Bi1 Cu4 (#87) / PBEsol (remark: without LO-TO splitting) / top optical phonon 187 cm⁻¹